Simulation summary

Formula & Symmetry & System & Method & Energy difference ΔE with respect to the unstrained lattice [meV atom⁻¹] & Mean in-plane stress σ$_{∥}$ (positive = tensile) [GPa] \\
\hline
wurtzite-derived magnesium germanium nitride & - & -1.5% biaxial strain in the (001) plane & PET-OMat-S (machine-learned potential) & 5.740 & -5.209 \\
ordered SnS$_{0.6}$Se$_{1.4}$ & P3m1 & -1.5% biaxial strain in the (0001) plane & LDA & 4.412 & -2.058 \\